Simulation summary

Crystal  Space group  Theory  Remark  Result
tin cadmium sulfide (Sn2CdS3)  I4/mmm, No. 139  DFT-HSE06  doubtful: it includes the strain energy of another functional's geometry  formation energy -0.4 eV atom⁻¹
Mg2RhAl intermetallic  P63/mmc, No. 194  DFT-r2SCAN  -  atomic volume 18 Å³ per atom